First-principles data

r2SCAN meta-GGA run on GaAs in F4̄3m, P_Ga at the Ga core of the 30° Shockley partial dislocation, Burgers vector 1/6⟨112⟩, line along ⟨110⟩, glide plane (111), core structure: glide set, with its core atoms paired along the line, one defect per 16.0 Å of line finished: shortest interatomic distance to P at the core in charge state +2 = 2.34 angstrom, Löwdin atomic charge of P at the dislocation core (defect charge state +2) = 0.19 e, distance r from the core center, most stable site, charge state +2 = 0.8 angstrom, excess Voronoi cell volume in the defect-free core at its preferred segregation site (charge state +2) = -0.4 %